Computed values

aqueous [Sn(C6H4O2)(OH)]⁻ ion, distorted trigonal pyramidal, singlet, ligand bound by 2 phenolic O; ligand, in any protonation state: catecholate by ωB97M-V/SMD//B3LYP-D4 with no outer waters -> Wiberg bond order from tin to the ligand's phenolic O 0.50, Sn–hydroxido Wiberg BO 0.59